First-principles data

When the band of the bend of OH bonded to Si (mixed with the Si-O stretch of OH bonded to Si; motion of the slab's own bonds; the lower in wavenumber of 2 such; one mode per cell) at the reacting site before the step Zn-O-H* + Hf(NMe2)4 → Zn-O-Hf(NMe2)3* + HNMe2 (earlier: ZnMe2 binds at O-H and loses Me as CH4, then H2O replaces the grafted group's Me with OH, releasing CH4) on (101) surface of α-cristobalite SiO2 with 4.9 Q³ silanols/nm² (in-plane cell area of 1.6 nm²) is calculated with rev-vdW-DF2 (remark: such values missed their lab check in r2SCAN+rVV10), the harmonic normal-mode frequency is 967 cm^-1.
We ran rev-vdW-DF2 on the band of the antisymmetric Ti-N stretch of NH bonded to three Ti (mixed with the antisymmetric Ti-N stretch of N bonded to Mo and three Ti; 13 modes per cell) at the reacting site after the step N-H* + MoO2Cl2 → N-MoO2Cl* + HCl on NH-terminated TiN(111), with NH occupying all the next-layer N sites (in-plane cell area of 0.9 nm²) (remark: such values missed their lab check in r2SCAN+rVV10; an idealized termination; the product may have lower forms; less sure, as it couples to atoms that were held) and found that its intensity-weighted average harmonic wavenumber is 431 cm^-1.
We ran r2SCAN on Na_Ga in hexagonal GaN (charge 0, Cs but nearly C3v symmetry, local vibrational mode: the 3rd highest of 4, in a phonon gap) (remark: its lab check passed, but had no case like this; a nearby empty level may soften the modes too much) and found that its mode frequency (harmonic) is 475 cm^-1.
We ran PBEsol on the band of the Ga-O stretch of OH bonded to Ga (4 modes per cell) at the reacting site after the step O-H* + MoO2Cl2 → O-MoO2Cl* + HCl on saturated GaAs(110) with one Ga–OH bond per topmost Ga and one As–H bond per topmost As (in-plane cell area of 1.4 nm²) (remark: the product may have lower forms) and found that its intensity-weighted average harmonic wavenumber is 614 cm^-1.